DFT results

According to hybrid DFT (HSE06), LiGa2AsSe2 [I-4m2, tetragonal] has a computed band gap E_g of 1.76 eV. At the DFT (r2SCAN) level, YRu3Si2 [P6/mmm] shows a D_calc of 7.76 g/cm^3, a ΔE vs. competing phases of 112 meV per atom and a Fermi-level density of states of 0.61 per eV per atom. At the r2SCAN+rVV10 level, LuSBr [Pmmn, orthorhombic] shows a D_calc of 5.77 g/cm^3, a ΔE vs. competing phases of -16 meV per atom and an atomisation energy per atom of 5.28 eV/atom. As measured, it has a density of 5.67 g/cm³ (FeOCl type, X-ray density). At the DFT (PBE) level, Ce2CoRh3 [R-3m] shows a net magnetic moment μ of 0.00 Bohr magnetons per atom. According to r2SCAN+D4, TiO(SO4) [Cc] has a computed direct gap E_g^dir of 3.58 eV. At the r2SCAN, harmonic level, Rb2KTbF6 [R3] shows a r2SCAN wavenumber of the lowest Γ-point optical phonon (negative when imaginary) of 10 cm-1, a r2SCAN maximum zone-center phonon frequency without the nonanalytic correction of 479 cm-1, an ω_min at cell-doubling q-points (r2SCAN, negative if imaginary) of -11 cm-1, a largest-magnitude imaginary frequency in the r2SCAN phonon spectrum (shown as negative, 0 if none) of -19 cm-1 and a r²SCAN maximum phonon frequency ω_max of 480 cm-1. According to r2SCAN+rVV10, KAlO2 (potassium aluminate) [P41212, tetragonal] has a formation energy from the elements of -2.84 eV/atom. Experimentally, KAlO2 (Pbca) has a formation enthalpy of -1141 kJ/mol (298 K). At the hybrid DFT (HSE06) level, Hg4[B3O5(OH)]2·H2O [P1, triclinic] shows a computed direct gap E_g^dir of 4.82 eV.